Calculated properties

Compound; Symmetry; Theory; abs. cross section per particle volume (small sphere in water, 400–700 nm) [μm²/μm³]; abs. cross section per particle volume (small sphere in water, 700–1350 nm) [μm²/μm³]
tetragonal CuPaGeO; P4/nmm; r2SCAN; 24; 3.8
rhombohedral magnesium indium tin sulfide (MgIn4SnS8); R3m; r2SCAN; 3.2; 1.7